## amorphous Ga-Zn oxide (Ga:Zn = 5:1), O atom (neighbours Ga at 1.84 Å (which has 4 O), Ga at 1.85 Å (4 O), Ga at 2.15 Å (5 O)), defect-free, quenched sample 1, 1 eV broadening, energy scale calibrated to ZnO's measured peak
LAK with a full core hole on r2SCAN geometries results
remark: not checked against measurements; a learned potential made the glass
peak cross-section of the O K-edge absorption (1st of 3 peaks): 1.20 Mb
peak cross-section of the O K-edge absorption (2nd of 3 peaks): 0.93 Mb
peak cross-section of the O K-edge absorption (3rd of 3 peaks): 0.65 Mb

## amorphous In-Ga-Zn oxide (In:Ga:Zn = 1:3:2), O atom (neighbours Ga at 1.82 Å (which has 4 O), Ga at 1.88 Å (4 O), Zn at 1.96 Å (3 O); 2.97 Å from the defect) at an O vacancy (charge 0; the missing O was bonded to 1 In and 2 Zn; nearest metals Zn at 1.8 Å, In at 1.8 Å, Zn at 1.8 Å, In at 3.4 Å and In at 3.4 Å), 1 eV broadening, energy scale calibrated to ZnO's measured peak
r2SCAN with half a core hole results
remark: not checked against measurements; a learned potential made the glass
peak cross-section of the O K-edge absorption (1st of 3 peaks): 0.86 Mb
peak cross-section of the O K-edge absorption (2nd of 3 peaks): 1.17 Mb
peak cross-section of the O K-edge absorption (3rd of 3 peaks): 0.79 Mb

## indium zinc oxide (amorphous, 5 In per 1 Zn), O atom (neighbours In at 2.10 Å (which has 5 O), In at 2.18 Å (5 O), In at 2.33 Å (6 O)), defect-free, quenched sample 1, rearranged to a lower-energy structure, broadened by 1 eV, energy axis aligned to the experimental ZnO peak
LAK with a full core hole on r2SCAN geometries results
remark: not checked against measurements; a learned potential made the glass
peak cross-section of the O K-edge absorption (1st of 3 peaks): 1.02 Mb
peak cross-section of the O K-edge absorption (2nd of 3 peaks): 0.62 Mb
peak cross-section of the O K-edge absorption (3rd of 3 peaks): 0.37 Mb

## indium gallium oxide (amorphous, 1 In per 5 Ga), O atom (neighbours Ga at 1.85 Å (which has 5 O), Ga at 1.88 Å (4 O), Ga at 2.10 Å (5 O)), pristine structure from quench run 6, 1 eV line broadening, absolute energy scale set by the measured peak of ZnO
LAK with a full core hole on r2SCAN geometries results
remark: not checked against measurements; a learned potential made the glass
peak cross-section of the O K-edge absorption (1st of 3 peaks): 1.15 Mb
peak cross-section of the O K-edge absorption (2nd of 3 peaks): 0.86 Mb
peak cross-section of the O K-edge absorption (3rd of 3 peaks): 0.45 Mb

## amorphous Ga-Zn oxide (Ga:Zn = 1:5), O atom (of a hydroxyl; neighbours Zn at 1.92 Å (which has 4 O), Zn at 1.95 Å (4 O); H at 0.991 Å; 0.99 Å from the defect) at interstitial H (charge +1; as a hydroxyl; nearest metals Zn at 2.5 Å, Zn at 2.5 Å, Zn at 2.6 Å, Zn at 2.8 Å and Zn at 2.9 Å), 1 eV broadening, energy scale calibrated to ZnO's measured peak
r2SCAN with a full core hole results
remark: not checked against measurements; a learned potential made the glass; includes a lasting rearrangement of the glass
peak cross-section of the O K-edge absorption (1st of 2 peaks): 0.74 Mb
peak cross-section of the O K-edge absorption (2nd of 2 peaks): 1.51 Mb

## amorphous InGaZnO_x (In/Ga/Zn molar ratio 2/1/2), O atom (neighbours Zn at 1.95 Å (which has 4 O), Zn at 2.00 Å (4 O), Zn at 2.03 Å (5 O), In at 2.10 Å (5 O)), pristine structure from quench run 5, 1 eV line broadening, absolute energy scale set by the measured peak of ZnO
r2SCAN with a full core hole results
remark: not checked against measurements; a learned potential made the glass
peak cross-section of the O K-edge absorption (1st of 2 peaks): 0.94 Mb
peak cross-section of the O K-edge absorption (2nd of 2 peaks): 0.68 Mb

## amorphous InGaZnO_x (In/Ga/Zn molar ratio 2/1/3), O atom (neighbours Zn at 1.96 Å (which has 4 O), Zn at 1.98 Å (4 O), In at 2.08 Å (5 O), In at 2.51 Å (6 O)), pristine structure from quench run 2, 1 eV line broadening, absolute energy scale set by the measured peak of ZnO
LAK with a full core hole on r2SCAN geometries results
remark: not checked against measurements; a learned potential made the glass
peak cross-section of the O K-edge absorption (1st of 3 peaks): 0.94 Mb
peak cross-section of the O K-edge absorption (2nd of 3 peaks): 0.85 Mb
peak cross-section of the O K-edge absorption (3rd of 3 peaks): 0.38 Mb

## amorphous InGaZnO_x (In/Ga/Zn molar ratio 1/3/6), O atom (neighbours Ga at 1.83 Å (which has 4 O), Ga at 1.89 Å (4 O), In at 2.25 Å (6 O)), pristine structure from quench run 5, 1 eV line broadening, absolute energy scale set by the measured peak of ZnO
LAK with a full core hole on r2SCAN geometries results
remark: not checked against measurements; a learned potential made the glass
peak cross-section of the O K-edge absorption (1st of 2 peaks): 1.20 Mb
peak cross-section of the O K-edge absorption (2nd of 2 peaks): 0.36 Mb

## amorphous InGaZnO4 of low density (4.75 g/cm³), O atom (neighbours Ga at 1.87 Å (which has 4 O), Ga at 1.88 Å (4 O), Zn at 1.91 Å (4 O)), defect-free, quenched sample 5, 1 eV broadening, energy scale calibrated to ZnO's measured peak
r2SCAN with a full core hole results
remark: not checked against measurements; a learned potential made the glass
peak cross-section of the O K-edge absorption (1st of 3 peaks): 1.41 Mb
peak cross-section of the O K-edge absorption (2nd of 3 peaks): 0.93 Mb
peak cross-section of the O K-edge absorption (3rd of 3 peaks): 0.43 Mb

## gallium zinc oxide (amorphous, 1 Ga per 2 Zn), O atom (neighbours Ga at 1.87 Å (which has 4 O), Ga at 1.91 Å (4 O), Ga at 2.01 Å (5 O), Zn at 2.37 Å (4 O); 2.94 Å from the defect) at an O vacancy (charge 0; the missing O was bonded to 1 Ga and 2 Zn; nearest metals Ga at 1.5 Å, Zn at 1.5 Å, Zn at 1.9 Å, Ga at 3.0 Å and Zn at 3.3 Å), broadening width 1 eV, energies corrected to reproduce the experimental peak in ZnO
LAK with a full core hole on r2SCAN geometries results
remark: not checked against measurements; a learned potential made the glass
peak cross-section of the O K-edge absorption (1st of 3 peaks): 1.35 Mb
peak cross-section of the O K-edge absorption (2nd of 3 peaks): 0.81 Mb
peak cross-section of the O K-edge absorption (3rd of 3 peaks): 0.50 Mb

## amorphous InGaZnO_x (In/Ga/Zn molar ratio 10/1/1), mean spectrum of 8 random O atoms, pristine structure from quench run 6, 1 eV line broadening, absolute energy scale set by the measured peak of ZnO
r2SCAN with half a core hole results
remark: not checked against measurements; a learned potential made the glass
peak cross-section of the O K-edge absorption (1st of 2 peaks): 0.98 Mb
peak cross-section of the O K-edge absorption (2nd of 2 peaks): 0.89 Mb

## amorphous In-Ga-Zn oxide (In:Ga:Zn = 1:2:1), O atom (neighbours Ga at 1.81 Å (which has 4 O), Zn at 2.01 Å (4 O), Zn at 2.06 Å (5 O), In at 2.24 Å (7 O)), defect-free, quenched sample 5, 1 eV broadening, energy scale calibrated to ZnO's measured peak
r2SCAN with a full core hole results
remark: not checked against measurements; a learned potential made the glass
peak cross-section of the O K-edge absorption (1st of 3 peaks): 0.74 Mb
peak cross-section of the O K-edge absorption (2nd of 3 peaks): 1.04 Mb
peak cross-section of the O K-edge absorption (3rd of 3 peaks): 0.87 Mb

## amorphous InGaZnO_x (In/Ga/Zn molar ratio 2/1/1), O atom (neighbours Ga at 1.88 Å (which has 4 O), Zn at 1.96 Å (4 O), In at 2.09 Å (4 O)), pristine structure from quench run 5, 1 eV line broadening, absolute energy scale set by the measured peak of ZnO
r2SCAN with half a core hole results
remark: not checked against measurements; a learned potential made the glass
peak cross-section of the O K-edge absorption (1st of 3 peaks): 0.67 Mb
peak cross-section of the O K-edge absorption (2nd of 3 peaks): 1.12 Mb
peak cross-section of the O K-edge absorption (3rd of 3 peaks): 0.95 Mb

## amorphous InGaZnO_x (In/Ga/Zn molar ratio 1/1/2), O atom (neighbours Zn at 1.89 Å (which has 4 O), In at 2.12 Å (6 O), In at 2.13 Å (6 O)), pristine structure from quench run 8, 1 eV line broadening, absolute energy scale set by the measured peak of ZnO
r2SCAN with a full core hole results
remark: not checked against measurements; a learned potential made the glass
peak cross-section of the O K-edge absorption (1st of 3 peaks): 0.73 Mb
peak cross-section of the O K-edge absorption (2nd of 3 peaks): 0.79 Mb
peak cross-section of the O K-edge absorption (3rd of 3 peaks): 0.48 Mb

## amorphous In-Zn oxide (In:Zn = 1:3), mean spectrum of 8 random O atoms, defect-free, quenched sample 7, 1 eV broadening, energy scale calibrated to ZnO's measured peak
LAK with a full core hole on r2SCAN geometries results
remark: not checked against measurements; a learned potential made the glass
peak cross-section of the O K-edge absorption (the only peak): 0.92 Mb

## indium zinc oxide (amorphous, 1 In per 5 Zn), O atom (neighbours Zn at 1.96 Å (which has 4 O), Zn at 1.97 Å (4 O), In at 2.18 Å (6 O), Zn at 2.35 Å (5 O)), pristine structure from quench run 6, 1 eV line broadening, absolute energy scale set by the measured peak of ZnO
r2SCAN with half a core hole results
remark: not checked against measurements; a learned potential made the glass
peak cross-section of the O K-edge absorption (1st of 3 peaks): 0.97 Mb
peak cross-section of the O K-edge absorption (2nd of 3 peaks): 1.06 Mb
peak cross-section of the O K-edge absorption (3rd of 3 peaks): 0.65 Mb

## amorphous InGaZnO_x (In/Ga/Zn molar ratio 1/4/1), O atom (neighbours Ga at 1.81 Å (which has 4 O), Ga at 1.89 Å (6 O), Zn at 2.05 Å (5 O)), pristine structure from quench run 8, 1 eV line broadening, absolute energy scale set by the measured peak of ZnO
LAK with a full core hole on r2SCAN geometries results
remark: not checked against measurements; a learned potential made the glass
peak cross-section of the O K-edge absorption (1st of 3 peaks): 1.18 Mb
peak cross-section of the O K-edge absorption (2nd of 3 peaks): 0.69 Mb
peak cross-section of the O K-edge absorption (3rd of 3 peaks): 0.49 Mb

## amorphous InGaZnO_x (In/Ga/Zn molar ratio 4/1/1), O atom (neighbours Zn at 1.95 Å (which has 4 O), Zn at 1.99 Å (4 O), In at 2.07 Å (5 O), In at 2.20 Å (6 O)), pristine structure from quench run 6, 1 eV line broadening, absolute energy scale set by the measured peak of ZnO
r2SCAN with a full core hole results
remark: not checked against measurements; a learned potential made the glass
peak cross-section of the O K-edge absorption (1st of 2 peaks): 1.26 Mb
peak cross-section of the O K-edge absorption (2nd of 2 peaks): 0.73 Mb

## indium gallium oxide (amorphous, 2 In per 1 Ga), O atom (neighbours Ga at 1.89 Å (which has 6 O), In at 2.23 Å (6 O), In at 2.26 Å (6 O), In at 2.28 Å (4 O); 3.51 Å from the defect) at an O vacancy (charge 0; the missing O was bonded to 2 In and 2 Ga; nearest metals In at 1.7 Å, Ga at 1.7 Å, In at 2.1 Å, Ga at 2.9 Å and Ga at 3.6 Å), broadening width 1 eV, energies corrected to reproduce the experimental peak in ZnO
r2SCAN with half a core hole results
remark: not checked against measurements; a learned potential made the glass; includes a lasting rearrangement of the glass
peak cross-section of the O K-edge absorption (1st of 3 peaks): 1.27 Mb
peak cross-section of the O K-edge absorption (2nd of 3 peaks): 0.84 Mb
peak cross-section of the O K-edge absorption (3rd of 3 peaks): 1.01 Mb

## amorphous InGaZnO_x (In/Ga/Zn molar ratio 1/1/4), O atom (neighbours Zn at 1.92 Å (which has 4 O), Zn at 1.97 Å (4 O), Zn at 2.03 Å (3 O), Zn at 2.04 Å (4 O); 3.44 Å from the defect) at an O vacancy (charge 0; the missing O was bonded to 4 Zn; nearest metals Zn at 1.6 Å, Zn at 1.9 Å, Zn at 1.9 Å, Zn at 3.0 Å and In at 3.6 Å), broadening width 1 eV, energies corrected to reproduce the experimental peak in ZnO
LAK with a full core hole on r2SCAN geometries results
remark: not checked against measurements; a learned potential made the glass
peak cross-section of the O K-edge absorption (1st of 2 peaks): 1.24 Mb
peak cross-section of the O K-edge absorption (2nd of 2 peaks): 0.33 Mb

## amorphous In-Ga oxide (In:Ga = 1:2), O atom (neighbours Ga at 1.83 Å (which has 4 O), Ga at 1.85 Å (4 O), In at 2.53 Å (6 O); 2.79 Å from the defect) at an O vacancy (charge +2; the missing O was bonded to 1 In and 3 Ga; nearest metals Ga at 1.8 Å, Ga at 2.3 Å, In at 2.8 Å, Ga at 3.2 Å and Ga at 3.5 Å), 1 eV broadening, energy scale calibrated to ZnO's measured peak
LAK with a full core hole on r2SCAN geometries results
remark: not checked against measurements; a learned potential made the glass
peak cross-section of the O K-edge absorption (1st of 2 peaks): 1.03 Mb
peak cross-section of the O K-edge absorption (2nd of 2 peaks): 0.92 Mb

## gallium zinc oxide (amorphous, 1 Ga per 1 Zn), O atom (of a hydroxyl; neighbours Ga at 1.88 Å (which has 4 O), Zn at 2.00 Å (5 O); H at 0.966 Å; 0.97 Å from the defect) at interstitial H (charge +1; as a hydroxyl; nearest metals Ga at 2.4 Å, Zn at 2.4 Å, Ga at 3.0 Å, Zn at 3.1 Å and Zn at 3.5 Å), broadening width 1 eV, energies corrected to reproduce the experimental peak in ZnO
r2SCAN with a full core hole results
remark: not checked against measurements; a learned potential made the glass
peak cross-section of the O K-edge absorption (1st of 2 peaks): 1.57 Mb
peak cross-section of the O K-edge absorption (2nd of 2 peaks): 0.52 Mb

## indium zinc oxide (amorphous, 2 In per 1 Zn), O atom (neighbours Zn at 2.06 Å (which has 4 O), In at 2.12 Å (5 O), In at 2.17 Å (6 O), In at 2.37 Å (6 O)), pristine structure from quench run 6, 1 eV line broadening, absolute energy scale set by the measured peak of ZnO
r2SCAN with a full core hole results
remark: not checked against measurements; a learned potential made the glass
peak cross-section of the O K-edge absorption (1st of 4 peaks): 0.94 Mb
peak cross-section of the O K-edge absorption (2nd of 4 peaks): 0.81 Mb
peak cross-section of the O K-edge absorption (3rd of 4 peaks): 0.43 Mb
peak cross-section of the O K-edge absorption (4th of 4 peaks): 0.34 Mb

## amorphous In-Ga-Zn oxide (In:Ga:Zn = 3:1:1), O atom (neighbours Zn at 1.98 Å (which has 5 O), Zn at 2.08 Å (6 O), In at 2.14 Å (5 O), In at 2.18 Å (5 O)), defect-free, quenched sample 8, 1 eV broadening, energy scale calibrated to ZnO's measured peak
r2SCAN with half a core hole results
remark: not checked against measurements; a learned potential made the glass
peak cross-section of the O K-edge absorption (1st of 4 peaks): 0.81 Mb
peak cross-section of the O K-edge absorption (2nd of 4 peaks): 0.98 Mb
peak cross-section of the O K-edge absorption (3rd of 4 peaks): 0.69 Mb
peak cross-section of the O K-edge absorption (4th of 4 peaks): 0.41 Mb